Cu2MnAl Heusler alloy by r2SCAN+DMFT at 600 K with a fixed double counting -> relative change in resistivity for a tenfold reduction in the assumed scattering rate 2 %, thermoelectric power factor S²σ of the paramagnetic phase at 600 K from DMFT 1.4 μW/(cm K²), paramagnetic DMFT electronic thermal conductivity at 600 K 10.2 W/mK